## Si_C near the 4H-SiC(11-20)/SiO2 interface, in 4H-SiC, d = 2.0 Å from interface 1, site CN = 4 (Si)
TASK results
remark: one site in one model; includes a wider rearrangement of the stack; the same calculation in HSE06 missed its lab check
effective correlation energy U_eff at charge state +1: -0.12 eV
effective correlation energy U_eff at charge state 0: 2.70 eV
effective correlation energy U_eff at charge state -1: 0.16 eV